crystal  symmetry  case  lab value  method  remark  result
Ru2Rh  C2/c  +2.4% uniaxial strain along [001]  -  DFT-PBEsol  -  N(E) within ~0.2 eV of EF 0.879 states/eV per atom
Al3AsS3  R3m  -  -  DFT-PBE  doubtful  N(E) within ~0.2 eV of EF 0.482 states/eV per atom
CaZn2Sb2  P-3m1  -  -  DFT-PBE  -  N(E) within ~0.2 eV of EF 0.043 states/eV per atom
Re3Cr3Pt2  Amm2  -  -  WC  -  N(E) within ~0.2 eV of EF 0.927 states/eV per atom
MoHfP2  P-3m1  +3.6% uniaxial strain along [11-20]  -  DFT-r2SCAN  -  N(E) within ~0.2 eV of EF 0.422 states/eV per atom
AlCuAg2  P3m1  -  -  DFT-PBEsol  -  N(E) within ~0.2 eV of EF 0.202 states/eV per atom
PdCoFe2  P4/mmm  -  -  DFT (LDA)  -  N(E) within ~0.2 eV of EF 0.854 states/eV per atom; mean Fermi velocity ⟨vF⟩ 3.016 10⁵ m/s; spin polarization around the Fermi energy -57.21 %; maximum site-projected spin moment 2.696 μB
MoTiHf2Si4  Pm  -1% (001) biaxial strain  -  WC  -  N(E) within ~0.2 eV of EF 0.508 states/eV per atom
ZrHf3N4  C2/m  uniaxial [010] strain of +1.5%  -  DFT-r2SCAN  -  N(E) within ~0.2 eV of EF 0.307 states/eV per atom; E_strain 2.942 meV per atom; longitudinal stress in uniaxial tension (+) or compression (−) 5.474 GPa
FeNi3  I4/mmm  uniaxial [110] strain of -0.75%  unstrained FeNi3 (Pm-3m): ordered moment = 3 μB (for Fe, ordered alloy, approximate value, neutron scattering)  DFT-PBE  -  N(E) within ~0.2 eV of EF 1.014 states/eV per atom; mean Fermi velocity ⟨vF⟩ 2.369 10⁵ m/s; spin polarization around the Fermi energy -68.42 %; maximum site-projected spin moment 2.821 μB; E_strain 0.540 meV per atom; longitudinal stress in uniaxial tension (+) or compression (−) -1.998 GPa
Cu5Mg2  I4/mmm  -  -  optB88-vdW  -  N(E) within ~0.2 eV of EF 0.316 states/eV per atom
TaVSi4  Amm2  -  -  DFT-PBEsol  -  N(E) within ~0.2 eV of EF 0.561 states/eV per atom